DFT results

ErGaRh (Pnma, #62) / r²SCAN / volume per atom 18 Å³/atom
Ca2La3Ni2 (C2/m, #12) / r²SCAN / unscreened intraband plasma energy 2.22 eV / unscreened plasma energy (minimum over polarisation directions) 1.74 eV / lowest plasmon energy 10.44 eV / LSPR quality factor −ε′/ε″ (λ = 633 nm) 0.37 / α_s (opaque sample) 39 % / T_vis of a 10 nm film 30 %